Computed values

Task: estimate the DFT-r2SCAN result for Cd5BeS5Se in #8.
Answer: ⟨d⟩ from the Be site to its 4 NNs 2.250 angstrom

Task: estimate the DFT-PBEsol result for BeZn3S3Se in #8.
Answer: ⟨d⟩ from the Be site to its 4 NNs 2.190 angstrom